Computed values

r2SCAN + transition-state theory predicts that interstitial H in amorphous In-Ga-Zn-O with an In:Ga:Zn atomic ratio of 3:1:1 (168-atom model no. 2) (remark: a learned potential made the glass; the activation energy is too high, to judge by measurements) has a log10 of the Arrhenius prefactor of the diffusivity in cm²/s for charge +1 between 100 and 400 °C of -1.5. HSE06 + transition-state theory with r2SCAN prefactors gives interstitial H in a-InGaZnO4 cooled at a rate of 3 K ps⁻¹ (168-atom model no. 2) (remark: a learned potential made the glass; the activation energy is too high, to judge by measurements) a log10 of the Arrhenius prefactor of the diffusivity in cm²/s for charge +1 between 100 and 400 °C of -1.3.